DFT results

formula, space group, case, functional, result
fluorite-type CuAl2, -, spin-orbit: if heavy, anisotropic Eliashberg theory in r²SCAN, "anisotropic Migdal–Eliashberg critical temperature Tc (r²SCAN, SOC-corrected where applicable) 0.0 K"
YIn11N12, Cmc21, -, r²SCAN+rVV10, magnetic moment 0.00 μ_B/atom
CuAu-I ordered InGaAs2, P-4m2, (112) surface, r²SCAN+rVV10, surface formation energy 0.74 J/m²
HfOS, P4/nmm, -, r²SCAN, ion-clamped dielectric constant (r²SCAN) 8.34
Y2ZnGaGeAsO2, R3m, -, r²SCAN+rVV10, calculated band gap 0.45 eV
Sr3Be4Si4B4O21, P21, -, r²SCAN, ε∞ 2.89; lowest zone-centre optical mode frequency 67 cm⁻¹; maximum zone-center phonon frequency with LO-TO splitting 1225 cm⁻¹; mean polar phonon frequency 119 cm⁻¹
TaNb6Al(111) surface, Pmm2, -, r²SCAN, surface formation energy 2.50 J/m²
Mg3W3Si4O10S6F2, P1, -, r²SCAN+rVV10, elastic shear modulus 40 GPa; modulus of elasticity 101 GPa